First-principles data

Within DFT-PBEsol, CoCu5Ni2 (I4/mmm, no. 139) is found to have a formation energy per atom of 0.11 eV/atom.
Within GAM, C10H8Br2Cl2Sb2Pt (P-1) (remark: doubtful: it includes the strain energy of another functional's geometry) is found to have a formation energy per atom of 0.01 eV/atom.